When a free-standing (111) film of 5 cation layers cut from polar orthorhombic (Pca21) ZrO2 (polar axis c, with 1 H2O taken up on each face per 46 Å² cell) is calculated with one-shot HSE06 on r2SCAN+rVV10 orbitals and geometries (remark: not checked against measurements; includes the effect of the field from its faces' net charge; it may have no barrier to the lower form; only metastable), the slab energy in excess of the bulk crystal and free H2O at 0 K, divided by the total area of both surfaces is 0.749 J m⁻² and the energy measured from the monoclinic (P21/c) bulk and a reservoir of free H2O at 0 K is 276.3 meV per cation.

When an O atom (neighbours Ga at 1.82 Å (which has 3 O), Zn at 1.86 Å (3 O), In at 2.24 Å (5 O); 2.65 Å from the defect) at an O vacancy holding one H (charge +1; as H on metal; the missing O was bonded to 2 Ga and 2 Zn; nearest metals Ga at 1.8 Å, Ga at 1.9 Å, Zn at 2.6 Å, Zn at 3.3 Å and Zn at 3.6 Å) in amorphous InGaZnO4 of low density (5.24 g/cm³) is calculated with DFT-r2SCAN (remark: such values missed their lab check; a learned potential made the glass), the ¹⁷O quadrupole coupling constant (C_Q) is 5.69 MHz and the quadrupole asymmetry parameter η is 0.66.